1. orthorhombic Ca<sub>2</sub>NiPtZn in Imm2, orthorhombic: r²SCAN wavelength (dip in reflectance) 450 nm, reflectance (dip in reflectance) 43 %
2. YP5O14 in C2/c: r²SCAN shifted to the HSE06 gap refractive index at 589 nm (perpendicular to the bc plane) 1.59, refractive index at 589 nm (along b) 1.61, refractive index at 589 nm (along c) 1.62